SbTe2 [#12] | WC | DOS within ~0.2 eV of E_F 0.472 states/eV per atom
MgZr3Pt2 [P4/mmm] | GGA-PBEsol | DOS within ~0.2 eV of E_F 0.966 states/eV per atom | Hill shear modulus 28.09 GPa | Young's modulus (Voigt–Reuss–Hill average) 78.51 GPa | elastic constant C11 163.1 GPa | elastic constant C12 144.1 GPa | elastic constant C13 104.2 GPa